* Sn(iPr)(NMe2)3 adsorbed on α-cristobalite SiO2(101) with 4.9 single silanols per nm², undissociated, 0.61 molecules/nm²: HSE06-D3//r2SCAN+rVV10 (remark: the same calculation in r2SCAN+rVV10 missed its lab check; at best metastable, as a reacted form is lower in r2SCAN+rVV10) E_ads (negative for stable adsorption) -1.14 eV